DFT-r2SCAN predicts that a hexagonal YRh5(10-10) slab (P6/mmm) has a surface energy of 1.92 J/m².

DFT-r2SCAN predicts that a tetragonal Ca3Pb2Ga2SiO12(2 1 1) slab (I4_1/acd) (remark: may be polar) has a surface energy of 1.52 J/m².

DFT-PBEsol predicts that a tetragonal Nb5Ga3(2 1 0) slab (I4/mcm) has a surface energy of 2.51 J/m².

DFT-r2SCAN predicts that a monoclinic SrMo2O2(P2O7)2(1 0 0) slab (P2_1/c) has a surface energy of 0.61 J/m².